Task: estimate the HSE06 (relaxed in HSE06) result for one added water molecule (whole or as two hydroxyls) in amorphous In-Zn oxide (In:Zn = 2:1) (at a site beside a void where it rests at charge 0 as two hydroxyls, with O bonded to In at 2.26 Å, In at 2.27 Å, In at 2.31 Å, and O bonded to Zn at 1.99 Å, In at 2.18 Å, Zn at 2.25 Å) (remark: a learned potential made the glass; not checked against measurements, and a related check on crystals missed; one site in one model; the glass itself moved as HSE06 relaxed it).
Answer: ΔE(molecule → 2 OH) -0.91 eV